G0W0@ωB97X-D3(BJ)//ωB97X-D3(BJ) run on gaseous RhF2(OH), name: difluoro(hydroxo)rhodium (remark: not checked against measurements) finished: binding energy of occupied level 13 (counted from the highest, with levels of like energy grouped) = 15.1 eV, binding energy of occupied level 14 (counted from the highest, with levels of like energy grouped) = 15.6 eV, binding energy of occupied level 15 (counted from the highest, with levels of like energy grouped) = 16.4 eV, binding energy of occupied level 16 (counted from the highest, with levels of like energy grouped) = 17.0 eV, binding energy of occupied level 17 (counted from the highest, with levels of like energy grouped) = 17.1 eV, binding energy of occupied level 18 (counted from the highest, with levels of like energy grouped) = 17.4 eV